Relaxed structures from a DFT study of interstitial H near the interface of SiO2 on Si0.75Ge0.25(110) strained to Si

They can include metastable forms and reference structures, such as a clean host or a free molecule. Learned potentials proposed many of the starting structures, and made any amorphous part.

A periodic cell (Ge24H7O73Si128, charge -1), relaxed in HSE06:
232
Lattice="10.8886 0 0 0 11.5491 0 -0.1192 0.8476 31.2664" pbc="T T T"
Si 1.508 0.316 0.639
Si 7.939 2.158 0.649
Si 1.507 4.076 0.558
Si 2.855 6.024 0.688
Si 7.967 6.072 0.659
Si 1.467 7.895 0.653
Si 2.733 9.874 0.718
Si 2.91 2.197 0.791
Si 8.075 9.937 0.812
Si 6.63 0.216 0.855
Si 6.688 4.128 0.853
Si 6.718 8.031 0.857
Si 0.008 0.299 2.508
Si 9.5 2.195 2.462
Si 0.021 4.112 2.459
Si 9.504 6.016 2.471
Ge 0.019 7.947 2.569
Si 9.545 9.923 2.62
Si 4.026 6.041 2.714
Si 3.993 9.902 2.7
Si 5.355 0.24 2.786
Si 4.06 2.174 2.796
Ge 5.406 4.12 2.822
Ge 5.394 7.989 2.795
Si 1.242 0.266 4.537
Si 8.166 2.187 4.462
Si 1.292 4.154 4.483
Si 8.212 6.038 4.49
Si 6.794 0.283 4.613
Ge 2.619 2.193 4.644
Si 2.671 6.041 4.6
Si 1.305 7.938 4.605
Ge 2.648 9.899 4.636
Ge 8.194 9.898 4.599
Si 6.87 4.125 4.659
Si 6.835 7.937 4.658
Si 10.859 0.24 6.498
Ge 9.473 2.163 6.471
Ge -0.011 4.144 6.484
Si 5.481 4.142 6.546
Si 4.09 6.037 6.489
Si 9.509 6.084 6.453
Si -0.016 7.976 6.54
Si 5.442 7.965 6.54
Si 5.47 0.251 6.55
Ge 4.09 2.203 6.581
Si 4.094 9.894 6.551
Si 9.524 9.885 6.571
Ge 8.136 6.058 8.404
Ge 1.359 0.264 8.451
Si 6.803 0.26 8.475
Si 2.717 2.216 8.518
Si 8.132 2.185 8.454
Si 1.35 4.099 8.463
Si 6.785 4.098 8.477
Ge 2.728 6.045 8.455
Si 1.352 7.994 8.458
Si 6.761 8.004 8.476
Si 2.753 9.871 8.483
Si 8.158 9.895 8.48
Si 4.028 2.198 10.448
Si 9.499 2.183 10.371
Si 0.001 4.075 10.384
Ge 5.431 4.122 10.44
Si 4.091 6.085 10.405
Ge 9.566 6.057 10.373
Si 0.034 8.02 10.408
Si 5.444 7.985 10.409
Si 4.051 9.859 10.445
Si 9.53 9.899 10.391
Si -0.023 11.819 10.411
Ge 5.424 11.812 10.431
Si 8.158 2.192 12.306
Si 1.334 4.094 12.32
Ge 2.682 6.06 12.321
Si 6.77 7.989 12.331
Si 1.358 11.804 12.324
Si 2.694 2.183 12.371
Si 6.805 4.09 12.385
Ge 8.159 6.049 12.354
Si 1.323 8.023 12.379
Si 2.72 9.904 12.387
Ge 8.188 9.895 12.366
Si 6.802 11.833 12.385
Ge 9.559 2.224 14.236
Si 5.447 8.026 14.243
Si 4.083 2.167 14.269
Si 5.444 4.072 14.292
Si 0.051 4.164 14.279
Ge 4.118 6.068 14.281
Si 9.556 6.063 14.28
Si -0.006 7.979 14.326
Si 4.051 9.908 14.344
Ge 0.037 11.775 14.316
Si 5.437 11.817 14.298
Si 9.501 9.861 14.369
Si 1.532 4.133 16.123
Ge 8.059 6.099 16.131
Si 2.814 2.172 16.229
Ge 8.216 2.193 16.244
Si 6.77 4.099 16.216
Si 8.059 9.867 16.228
Si 6.781 11.815 16.226
Si 2.826 6.065 16.27
Ge 1.343 7.964 16.326
Si 6.601 8.024 16.252
Si 2.74 9.916 16.345
Si 1.398 11.848 16.286
Si 0.213 4.217 18.006
Si 9.52 5.952 17.981
Si 9.713 2.332 18.133
Si 9.424 9.974 18.129
Si 4.171 2.182 18.166
Si 5.473 4.126 18.179
Si 4.174 6.084 18.21
Si 10.678 7.977 18.199
Si -0.001 11.809 18.198
Si 5.465 11.763 18.174
Si 4.036 9.933 18.333
Si 5.526 8.047 18.48
H 6.822 8.84 18.658
H 3.235 2.185 19.33
O 8.626 5.501 19.299
O 8.729 2.76 19.388
O 1.04 4.37 19.439
O 6.443 4.049 19.522
O 3.143 5.959 19.498
O 6.443 11.643 19.499
O 8.682 10.195 19.588
O 0.877 11.596 19.577
O 3.141 10.278 19.708
Si 8.007 4.125 19.886
O 5.752 7.388 20.055
Si 1.943 5.354 20.363
Si 7.443 10.786 20.427
Si 0.302 7.933 20.477
Si 1.794 10.657 20.528
O 1.065 6.575 20.952
O 1.083 9.272 20.951
H 9.879 7.939 21.153
O 6.728 9.578 21.234
Si 6.003 8.142 21.429
O 8.269 4.171 21.458
O 8.016 11.843 21.516
O 2.492 4.519 21.629
O 1.966 11.462 21.923
O 4.573 8.428 22.146
O 6.823 7.196 22.486
O 3.053 2.117 22.582
O 4.926 3.976 22.552
Si 3.329 3.702 22.706
Si 8.695 4.618 22.922
Si 7.652 0.819 22.986
O 6.562 2.001 22.985
O 9.115 6.187 23.04
Si 2.048 0.979 23.129
O 9.935 3.735 23.441
O 0.656 1.677 23.591
Si 6.056 3.408 23.571
Si 8.02 7.264 23.569
O 8.982 1.292 23.749
Si 4.404 8.424 23.737
O 8.351 8.854 23.74
O 7.344 4.359 23.796
O 6.978 11.168 23.802
Si 10.171 2.294 24.143
O 3.123 9.295 24.139
O 2.923 4.083 24.242
O 4.1 6.915 24.268
O 5.761 8.994 24.428
Si 7.195 9.743 24.481
O 2.636 11.816 24.47
H 0.332 9.291 24.937
O 5.32 3.277 25.02
O 0.742 10.152 25.018
O 7.785 6.821 25.124
Si 2.344 10.344 25.079
Si 3.879 3.813 25.529
O 10.098 2.532 25.759
Si 3.568 6.7 25.779
O 1.959 6.908 25.872
O 7.615 10.012 26.018
O 10.265 7.159 26.154
O 3.99 5.232 26.308
Si 8.798 6.467 26.329
O 9.073 4.878 26.37
O 3.244 2.697 26.495
H 6.555 0.733 26.556
O 2.89 10.14 26.601
O 4.267 7.852 26.653
Si 9.469 3.425 26.95
Si 0.778 7.036 26.956
Si 6.752 10.921 27.055
O 5.346 10.206 27.295
Si 4.046 9.291 27.351
O 8.142 2.797 27.645
O 8.146 7.041 27.684
O 1.398 1.316 27.809
Si 2.663 2.304 27.933
O 1.004 8.329 27.883
O 0.831 5.794 27.958
O 10.503 3.566 28.191
O 7.499 10.952 28.486
O 9.895 12.053 28.581
O 2.188 3.657 28.692
O 9.691 9.458 28.728
O 3.765 1.523 28.826
Si 0.791 4.457 28.833
O 7.388 4.954 28.949
O 3.827 8.886 28.908
Si 7.472 3.358 29.009
Si 7.421 6.55 29.028
Si 0.569 12.136 28.98
O 5.951 2.851 29.102
O 5.913 7.139 29.103
Si 0.364 9.2 29.065
O 1.127 10.626 29.147
Si 8.954 10.846 29.118
Si 4.808 2.082 29.924
Si 4.762 7.981 29.877
O 8.325 2.921 30.327
O 8.31 6.979 30.322
O 0.699 1.339 30.408
O 0.552 4.816 30.39
O 0.492 8.52 30.521
O 3.793 6.961 30.68
O 8.88 10.917 30.724
O 5.51 0.919 30.796
H 3.562 10.747 30.849
O 3.991 3.059 30.917
O 5.523 8.989 30.878
H 5.599 5.023 31

A periodic cell (Ge24H6O73Si128), relaxed in r2SCAN:
231
Lattice="10.8886 0 0 0 11.5491 0 -0.1192 0.8476 31.2664" pbc="T T T"
Si 1.525 4.079 0.546
Si 1.52 0.326 0.599
Si 7.951 2.165 0.632
Si 7.982 6.082 0.618
Si 1.479 7.901 0.627
Si 2.868 6.029 0.677
Si 2.745 9.881 0.692
Si 2.925 2.2 0.782
Si 6.699 4.138 0.826
Si 6.731 8.043 0.821
Si 8.096 9.947 0.786
Si 6.649 0.221 0.855
Si 0.017 0.304 2.485
Si 9.506 2.202 2.455
Si 0.028 4.12 2.451
Si 9.506 6.027 2.455
Ge 0.029 7.952 2.552
Si 9.551 9.926 2.61
Si 4.034 6.053 2.71
Si 4 9.907 2.686
Si 5.363 0.248 2.783
Si 4.065 2.182 2.796
Ge 5.413 4.129 2.799
Ge 5.409 7.999 2.775
Si 1.244 0.273 4.529
Si 8.166 2.196 4.463
Si 1.291 4.162 4.489
Si 8.208 6.047 4.486
Si 6.792 0.291 4.62
Ge 2.619 2.201 4.646
Si 2.672 6.051 4.602
Si 1.302 7.947 4.599
Ge 2.65 9.904 4.625
Ge 8.192 9.905 4.595
Si 6.861 4.133 4.651
Si 6.828 7.948 4.661
Si 10.852 0.249 6.5
Ge 9.468 2.174 6.479
Si 5.467 4.148 6.547
Ge -0.018 4.154 6.496
Si 4.077 6.048 6.507
Si 9.498 6.091 6.461
Si -0.025 7.984 6.542
Si 5.457 0.262 6.561
Ge 4.072 2.212 6.599
Si 5.434 7.975 6.561
Si 4.08 9.903 6.556
Si 9.512 9.894 6.579
Ge 8.121 6.066 8.418
Ge 1.337 0.272 8.469
Si 6.785 0.272 8.493
Si 2.695 2.225 8.545
Si 8.12 2.195 8.465
Si 1.327 4.112 8.491
Si 6.769 4.107 8.483
Ge 2.71 6.056 8.477
Si 1.329 8.003 8.475
Si 6.744 8.01 8.517
Si 2.733 9.88 8.494
Si 8.14 9.904 8.497
Si 9.477 2.194 10.396
Si -0.025 4.094 10.423
Ge 5.412 4.129 10.448
Si 4.069 6.088 10.434
Ge 9.529 6.07 10.402
Si 0.002 8.028 10.43
Si 9.491 9.909 10.427
Si 10.839 11.827 10.434
Si 4.002 2.209 10.486
Si 5.422 7.992 10.471
Si 4.03 9.87 10.462
Ge 5.399 11.824 10.451
Si 8.125 2.198 12.33
Si 2.665 2.199 12.424
Si 1.301 4.108 12.375
Si 6.775 4.101 12.4
Ge 2.662 6.065 12.355
Ge 8.128 6.064 12.396
Si 1.3 8.027 12.399
Si 6.724 7.992 12.434
Si 2.689 9.915 12.4
Ge 8.136 9.91 12.41
Si 1.329 11.816 12.354
Si 6.747 11.857 12.424
Ge 9.518 2.212 14.264
Si 5.421 4.075 14.316
Si -0.024 4.166 14.32
Ge 4.064 6.046 14.346
Si 9.514 6.081 14.328
Si 3.994 2.216 14.379
Si -0.016 7.979 14.354
Si 5.369 8.038 14.368
Si 4.015 9.936 14.363
Si 9.482 9.857 14.389
Ge 0.015 11.779 14.354
Si 5.376 11.855 14.35
Si 6.783 4.134 16.212
Ge 8.077 6.133 16.225
Ge 8.193 2.178 16.278
Si 1.279 4.186 16.286
Si 2.707 6.023 16.306
Si 8.056 9.878 16.266
Si 1.388 11.841 16.328
Si 6.752 11.818 16.254
Si 2.707 2.257 16.379
Ge 1.333 7.987 16.359
Si 6.616 8.025 16.351
Si 2.741 9.929 16.365
Si 9.655 1.977 18.197
Si 5.572 4.141 18.2
Si 4.046 5.95 18.231
Si 10.686 7.837 18.215
Si 9.408 9.813 18.165
Si 0.015 11.58 18.215
Si 5.478 11.796 18.222
Si 4.187 2.225 18.271
Si 0.019 3.933 18.276
Si 8.806 6.51 18.439
Si 5.255 7.937 18.37
Si 4.024 9.98 18.379
O 9.406 4.74 18.759
O 6.753 4.198 19.392
H 3.329 2.241 19.496
O 8.667 2.35 19.499
O 6.474 11.709 19.536
O 0.981 4.247 19.55
O 3.084 5.856 19.568
O 8.555 10.053 19.563
O 0.864 11.463 19.619
Si 8.285 3.897 19.758
O 6.001 7.671 19.831
O 3.193 10.292 19.782
Si 1.875 5.272 20.451
Si 0.297 7.891 20.499
Si 7.459 10.821 20.458
Si 1.815 10.584 20.594
O 0.973 6.487 20.999
O 1.191 9.154 20.994
O 8.667 4.35 21.228
H 9.875 8.002 21.164
Si 6.08 8.197 21.345
O 6.654 9.707 21.311
O 8.147 11.826 21.52
O 2.435 4.456 21.71
O 4.606 8.255 22.03
O 1.947 11.418 21.965
O 6.965 7.223 22.316
O 4.934 3.954 22.462
O 3.115 2.051 22.587
Si 3.356 3.641 22.723
Si 8.844 4.682 22.791
O 6.641 2.026 22.868
Si 7.72 0.831 22.973
O 9.242 6.245 22.99
Si 2.079 0.948 23.157
Si 6.123 3.439 23.447
O 10.002 3.754 23.406
O 7.403 4.424 23.499
Si 8.101 7.296 23.486
O 0.709 1.694 23.6
Si 4.429 8.356 23.633
O 8.392 8.891 23.682
O 9.025 1.326 23.757
O 7.01 11.205 23.794
O 3.164 9.264 24.015
Si 10.223 2.323 24.143
O 4.137 6.866 24.222
O 3.003 4.019 24.266
O 5.792 8.971 24.276
Si 7.208 9.749 24.425
O 2.658 11.768 24.486
O 5.461 3.341 24.938
H 0.34 9.212 24.913
O 0.766 10.072 24.908
O 7.83 6.822 25.032
Si 2.368 10.26 25.012
Si 4.009 3.793 25.525
O 10.15 2.558 25.751
Si 3.638 6.682 25.756
O 2.03 6.909 25.866
O 7.58 9.967 25.983
O 10.306 7.146 26.094
O 9.075 4.875 26.325
O 4.077 5.22 26.297
Si 8.823 6.471 26.268
H 6.582 0.721 26.494
O 3.427 2.656 26.503
O 2.893 10.033 26.533
O 4.381 7.84 26.591
Si 9.487 3.435 26.94
Si 0.813 7.032 26.922
Si 6.755 10.917 27.023
Si 4.077 9.256 27.315
O 5.332 10.238 27.286
O 8.158 2.789 27.618
O 8.157 7.047 27.62
O 1.439 1.325 27.742
O 1.012 8.332 27.845
Si 2.723 2.292 27.904
O 0.851 5.789 27.924
O 10.515 3.57 28.186
O 7.518 10.967 28.446
O 9.923 12.072 28.532
O 2.227 3.661 28.625
O 9.705 9.475 28.698
Si 0.826 4.452 28.804
O 3.769 1.493 28.85
O 7.42 4.953 28.906
O 3.826 8.836 28.863
Si 0.603 12.152 28.923
Si 7.484 3.354 28.984
Si 7.449 6.553 28.981
Si 0.381 9.21 29.03
O 5.958 2.849 29.076
O 5.936 7.135 29.073
O 1.155 10.635 29.093
Si 8.975 10.871 29.084
Si 4.826 2.078 29.921
Si 4.778 7.966 29.853
O 8.336 2.914 30.305
O 8.338 6.987 30.278
O 0.738 1.362 30.351
O 0.592 4.81 30.364
O 0.507 8.531 30.489
O 3.819 6.949 30.674
O 8.902 10.954 30.694
O 5.534 0.916 30.791
O 5.529 9 30.843
H 3.578 10.747 30.825
O 4.016 3.069 30.912
H 5.613 5.025 30.97

A periodic cell (Ge48H13O146Si256, charge +1), relaxed in HSE06:
463
Lattice="10.8886 11.5491 0 -10.8886 11.5491 0 -0.1192 0.8476 31.2664" pbc="T T T"
Si 1.527 4.082 0.559
Si -2.924 6.083 0.646
Si -9.371 11.876 0.626
Si 1.5 11.87 0.642
Si 1.505 15.641 0.555
Si -2.915 17.637 0.63
Si 2.867 6.034 0.689
Si 1.472 7.897 0.658
Si -8.149 9.884 0.723
Si 2.73 9.88 0.722
Si -2.941 13.72 0.651
Si 7.933 13.723 0.659
Si 2.855 17.587 0.678
Si 1.47 19.46 0.653
Si 6.721 8.047 0.833
Si -2.822 9.938 0.812
Si 8.074 9.958 0.797
Si -7.967 13.751 0.801
Si 2.901 13.755 0.793
Si -4.192 15.692 0.843
Si -4.182 8.037 0.856
Si -4.248 11.778 0.868
Si 6.629 11.78 0.876
Si 6.682 15.692 0.856
Si 0.005 0.309 2.499
Si -1.391 2.207 2.47
Si 0.019 4.124 2.456
Si -1.394 6.025 2.474
Si 0.002 11.854 2.518
Si -1.387 13.756 2.473
Si 0.017 15.676 2.465
Si -1.392 17.579 2.466
Ge 0.015 7.952 2.573
Si -1.349 9.926 2.621
Ge 0.017 19.507 2.571
Si -1.348 21.481 2.613
Si 4.034 6.052 2.719
Si -6.896 9.91 2.711
Si 3.989 9.907 2.707
Si 4.016 17.599 2.718
Ge -5.5 7.994 2.807
Ge 5.402 8.002 2.79
Si -5.532 11.797 2.796
Si 5.341 11.801 2.8
Si -6.822 13.732 2.807
Si 4.045 13.733 2.806
Ge -5.475 15.681 2.817
Ge 5.397 15.679 2.827
Si 1.285 4.166 4.487
Si -2.69 6.046 4.5
Si -9.656 11.824 4.539
Si 1.232 11.819 4.549
Si -2.729 13.747 4.471
Si 8.155 13.748 4.47
Si 1.279 15.716 4.498
Si -2.686 17.601 4.494
Si 2.668 6.052 4.604
Si 1.297 7.944 4.614
Ge -8.247 9.909 4.645
Ge -2.704 9.905 4.605
Ge 2.641 9.903 4.645
Ge 8.185 9.913 4.598
Si -4.099 11.841 4.626
Si 6.782 11.844 4.627
Ge -8.279 13.752 4.648
Si 2.661 17.601 4.609
Si 1.296 19.499 4.613
Si -4.066 7.946 4.681
Si 6.827 7.951 4.67
Ge 2.602 13.753 4.657
Si -4.025 15.686 4.664
Si 6.854 15.684 4.672
Si -0.042 0.249 6.507
Ge -1.428 2.172 6.482
Ge -0.023 4.154 6.492
Si 4.079 6.048 6.502
Si -1.396 6.09 6.467
Si -0.045 11.792 6.512
Ge -1.425 13.719 6.483
Si -5.423 15.699 6.548
Ge -0.028 15.705 6.503
Si -1.394 17.646 6.463
Si 4.073 17.596 6.507
Si -0.032 19.537 6.548
Si -5.461 7.974 6.576
Si -0.031 7.98 6.551
Si 5.43 7.977 6.564
Si -6.808 9.903 6.568
Si -1.38 9.887 6.584
Si 4.08 9.902 6.566
Si -5.432 11.81 6.562
Si 5.452 11.812 6.566
Ge -6.815 13.76 6.594
Ge 4.068 13.761 6.601
Si 5.461 15.698 6.562
Si -1.381 21.446 6.58
Ge -2.775 6.064 8.422
Ge -2.774 17.62 8.414
Si 1.33 4.11 8.479
Ge 2.712 6.055 8.47
Si -4.151 8.008 8.529
Si 1.33 7.999 8.475
Si 6.741 8.017 8.516
Si -8.155 9.88 8.501
Si -2.752 9.897 8.496
Si 2.731 9.876 8.497
Si 8.136 9.908 8.494
Ge -9.549 11.822 8.47
Si -4.1 11.817 8.489
Ge 1.337 11.818 8.47
Si 6.781 11.823 8.494
Si -2.771 13.742 8.465
Si 8.117 13.743 8.468
Si -8.191 13.774 8.535
Si 2.689 13.775 8.543
Si -4.118 15.656 8.478
Si 1.324 15.662 8.492
Si 6.764 15.653 8.496
Ge 2.705 17.607 8.475
Si 1.329 19.557 8.472
Si -1.412 2.192 10.393
Si -0.019 4.085 10.405
Ge -1.355 6.061 10.398
Si 4.075 6.093 10.424
Si 0.008 8.019 10.427
Si -1.389 9.896 10.412
Ge -5.489 11.815 10.441
Si -0.053 11.82 10.428
Ge 5.388 11.824 10.447
Si 10.845 11.829 10.436
Si -1.409 13.739 10.388
Si -0.027 15.639 10.42
Ge -5.479 15.677 10.435
Ge -1.35 17.623 10.387
Si 4.065 17.637 10.43
Si 0.004 19.587 10.422
Si -1.393 21.467 10.414
Si -5.47 7.986 10.483
Si 5.422 7.997 10.467
Si -6.86 9.864 10.468
Si 4.024 9.867 10.463
Si -6.882 13.753 10.468
Si 3.991 13.759 10.48
Ge 5.404 15.676 10.462
Si 1.314 4.101 12.343
Ge 2.67 6.066 12.343
Si 1.325 11.809 12.341
Si -2.763 13.74 12.313
Si 8.121 13.749 12.321
Ge 2.654 17.619 12.347
Ge -2.763 6.049 12.388
Si -4.165 7.981 12.445
Si 1.299 8.021 12.399
Si 6.737 8.012 12.419
Si -8.187 9.909 12.412
Ge -2.74 9.887 12.388
Si 2.684 9.908 12.399
Ge 8.142 9.931 12.393
Si -9.55 11.812 12.355
Si -4.115 11.832 12.396
Si 6.738 11.864 12.417
Si -8.214 13.738 12.398
Si 2.65 13.745 12.409
Si -4.102 15.649 12.374
Si 6.763 15.643 12.419
Si 1.294 15.659 12.371
Ge -2.765 17.621 12.367
Si 1.3 19.585 12.387
Ge -1.371 2.225 14.248
Ge -1.372 13.749 14.246
Si 0.016 4.153 14.291
Si -1.361 6.058 14.308
Ge 4.098 6.066 14.321
Si 5.386 8.061 14.347
Si -5.469 11.822 14.313
Ge 0.005 11.761 14.332
Si 5.366 11.858 14.34
Si -6.829 13.718 14.304
Si -5.465 15.618 14.27
Si 5.397 15.618 14.335
Si -0.038 15.715 14.313
Si -1.367 17.646 14.29
Ge 4.058 17.597 14.337
Si -0.033 19.557 14.328
Si -5.494 8.018 14.403
Si -0.024 7.967 14.353
Si -1.412 9.842 14.373
Si -6.858 9.923 14.379
Si 4.003 9.938 14.362
Si 3.978 13.756 14.351
Si -1.406 21.44 14.375
Ge 0.032 23.352 14.361
Si 1.473 4.094 16.145
Ge -2.897 17.672 16.107
Ge -2.823 6.051 16.192
Si 8.059 9.919 16.249
Si -4.143 11.801 16.249
Si 6.74 11.839 16.242
Si -4.122 15.637 16.171
Si 2.751 6.022 16.275
Si 6.612 8.073 16.347
Si -2.826 9.877 16.253
Si 1.356 11.822 16.308
Si -9.499 11.883 16.349
Si -8.05 13.748 16.299
Ge -2.688 13.709 16.266
Ge 8.189 13.748 16.262
Si 2.67 13.777 16.328
Si 6.723 15.639 16.26
Si 1.291 15.736 16.258
Si 2.691 17.591 16.288
Ge 1.329 19.558 16.311
Si -4.229 8.001 16.395
Ge 1.315 7.956 16.363
Si 2.72 9.913 16.363
Si -8.159 9.954 16.372
Si 0.184 4.163 18.043
Si -1.377 5.892 18.039
Si -1.827 17.988 18.148
Si -1.483 21.544 18.15
Si -1.233 2.312 18.171
Si 4.074 5.963 18.213
Si -1.499 9.837 18.163
Si 0.005 11.595 18.217
Si -5.412 11.785 18.227
Si 5.447 11.806 18.198
Si -1.224 13.554 18.191
Si 4.09 13.735 18.225
Si -6.656 13.778 18.248
Si -5.297 15.709 18.164
Si 5.436 15.65 18.232
Si 4.011 17.522 18.212
Si -0.151 19.573 18.208
Si -0.211 7.896 18.254
Si 0.091 15.468 18.274
Si -0.023 23.368 18.251
Si -5.628 7.934 18.385
Si 5.255 7.961 18.37
Si -6.891 9.982 18.391
Si 4 9.986 18.372
O -1.421 16.362 18.725
H -2.797 18.352 19.201
O -2.291 5.476 19.347
O -4.074 15.856 19.31
H 3.218 13.717 19.436
H -7.566 13.813 19.429
O 8.634 14.286 19.39
O 1.039 4.312 19.456
O 8.541 10.135 19.547
O -4.407 11.693 19.526
O 6.438 11.746 19.51
O -2.192 13.974 19.492
O 3.048 17.471 19.544
O 3.164 5.861 19.572
O -2.357 10.026 19.559
O 0.866 11.492 19.606
O -10.058 11.565 19.632
O 6.385 15.635 19.582
O 1.002 15.807 19.572
Si -2.576 15.513 19.737
O -4.828 7.648 19.814
O 6.054 7.712 19.807
O -7.776 10.29 19.757
O 3.161 10.272 19.77
Si -2.927 4.108 19.935
Si 1.92 5.277 20.412
Si 7.432 10.89 20.448
Si 0.312 7.886 20.534
Si -3.442 10.802 20.462
Si 1.888 16.858 20.462
Si 0.275 19.471 20.503
Si -9.131 10.642 20.587
Si 1.799 10.608 20.593
O 1.059 6.514 20.979
O 1.134 9.2 21
O 0.96 18.071 20.976
O 1.089 20.776 20.988
H -1.069 19.512 21.103
H -0.998 7.924 21.205
O -2.201 16.006 21.186
Si -4.802 8.166 21.342
Si 6.115 8.228 21.334
O -4.256 9.687 21.297
O 6.66 9.745 21.284
O -2.626 4.124 21.493
O -2.757 11.813 21.515
O 8.082 11.923 21.5
O 2.442 4.433 21.669
O 2.489 16.082 21.719
O 1.952 11.454 21.946
O -6.281 8.207 22.011
O 4.649 8.251 22.021
O -8.968 11.438 21.966
O -3.923 7.202 22.316
O -3.857 18.807 22.274
O -5.96 15.468 22.433
O -7.797 13.597 22.59
O 3.076 13.652 22.564
O 4.942 15.523 22.587
Si -7.541 15.183 22.705
Si 3.353 15.229 22.76
Si -2.054 16.243 22.776
Si -2.171 4.605 22.945
O -4.236 13.564 22.881
O -1.716 6.166 23.007
Si -3.172 12.358 22.978
Si 7.7 12.394 23
O 6.611 13.575 23.01
O -1.631 17.791 23.012
Si 2.072 12.528 23.147
Si -8.83 12.502 23.172
Si -4.776 14.978 23.431
O -0.929 15.266 23.363
O -3.509 15.983 23.439
O -0.935 3.72 23.455
Si -2.798 7.274 23.5
Si -2.766 18.855 23.491
O 0.699 1.694 23.64
Si -6.46 8.335 23.618
Si 4.462 8.363 23.626
O 0.694 13.245 23.604
Si 6.083 14.97 23.61
O -2.497 8.871 23.654
O -2.453 20.441 23.691
O -3.529 4.391 23.82
O -3.889 11.178 23.779
O 7.011 11.17 23.761
O -1.862 12.834 23.759
O 9.032 12.821 23.773
O -7.702 9.274 23.984
O 3.234 9.319 23.992
Si -0.687 13.859 24.141
Si -0.687 2.294 24.182
O 3.008 4.034 24.241
O 4.114 6.889 24.211
O -5.086 8.932 24.244
O 4.104 18.413 24.229
O 5.846 8.925 24.262
O 2.934 15.576 24.29
Si -3.68 9.721 24.407
Si 7.239 9.739 24.424
O -8.234 11.758 24.48
O 2.672 11.798 24.462
H 0.394 9.217 24.933
O 0.813 10.074 24.861
O -5.433 14.901 24.92
H 0.352 20.74 24.899
O 0.776 21.597 24.863
Si -8.517 10.246 24.991
Si 2.407 10.288 24.99
O -3.057 18.38 25.029
O -3.04 6.854 25.064
O 5.347 14.82 25.052
Si -6.886 15.355 25.508
Si 3.903 15.34 25.576
Si 3.632 6.697 25.749
O -0.773 14.126 25.74
O -0.776 2.537 25.786
Si 3.606 18.243 25.765
O 2.028 6.922 25.88
O 2.005 18.498 25.877
O -3.308 9.939 25.959
O 7.602 9.982 25.974
O -0.578 7.157 26.133
O -0.597 18.685 26.128
O 4.078 5.234 26.27
Si -2.058 6.481 26.301
O -1.851 16.428 26.321
O 4.006 16.777 26.316
Si -2.084 18.024 26.28
O -1.8 4.888 26.352
O -8.01 10.007 26.512
O 2.917 10.049 26.512
H -4.232 12.264 26.501
H 6.589 12.281 26.465
O -7.474 14.225 26.488
O 3.277 14.227 26.54
O -6.513 7.836 26.592
O 4.383 7.85 26.578
Si 0.821 7.041 26.947
Si -1.423 14.999 26.941
Si 0.801 18.59 26.949
Si -1.409 3.444 26.967
Si -4.12 10.895 27.002
Si 6.77 10.934 27.005
O -5.573 10.264 27.209
Si -6.808 9.262 27.296
Si 4.095 9.268 27.302
O 5.353 10.243 27.262
O -2.736 14.348 27.64
O -2.758 18.596 27.627
O -2.733 7.041 27.652
O 8.15 14.364 27.654
O -9.434 12.876 27.767
O 1.388 12.865 27.822
O 0.866 5.798 27.944
O 1.026 8.337 27.873
Si -8.156 13.853 27.9
O 0.881 17.342 27.938
O 0.985 19.882 27.881
Si 2.661 13.839 27.968
O -0.365 3.582 28.196
O -0.391 15.156 28.176
O -3.385 10.881 28.437
O 7.531 10.998 28.424
O 2.235 3.67 28.619
O -1.004 12.032 28.575
O 9.936 12.084 28.558
O -1.183 9.436 28.729
O 2.183 15.196 28.715
O -1.193 21.044 28.73
Si 0.836 4.457 28.813
O 3.852 8.854 28.85
O -7.095 13.068 28.835
Si 0.799 16.02 28.833
O -3.5 4.964 28.943
O -7.028 8.872 28.853
Si -10.273 12.156 28.945
O 3.755 13.057 28.867
O -3.462 16.51 28.931
Si -3.451 6.559 29.01
Si 0.555 12.128 28.988
Si -3.399 14.914 29.01
Si 7.467 14.918 29.016
Si -3.451 18.107 28.997
O -4.957 7.152 29.094
Si 0.381 9.192 29.065
Si -1.941 10.815 29.104
Si 8.97 10.895 29.095
O -4.923 14.418 29.111
O 5.946 14.403 29.104
O -4.964 18.678 29.09
Si 0.368 20.773 29.059
O 1.155 22.187 29.112
O 1.132 10.623 29.15
Si -6.117 7.984 29.862
Si 4.773 7.975 29.857
Si -6.063 13.641 29.933
Si 4.81 13.635 29.942
O -2.569 6.988 30.312
O -2.55 14.478 30.331
O 8.316 14.483 30.337
O -2.566 18.548 30.292
O 0.612 4.806 30.373
O -10.137 12.904 30.376
O 0.674 12.88 30.417
O 0.549 16.389 30.386
O 0.511 8.51 30.52
O 0.494 20.104 30.521
O 3.797 6.975 30.675
O -2.042 10.902 30.707
O 8.859 10.981 30.699
O 3.788 18.526 30.666
O -5.361 12.48 30.806
O 5.516 12.476 30.814
O -5.377 8.995 30.878
O 5.524 8.996 30.855
H -7.313 10.752 30.86
H 3.566 10.75 30.859
O -6.89 14.615 30.922
O 3.998 14.617 30.936
H -5.286 16.574 30.994
H 5.589 16.579 31.007
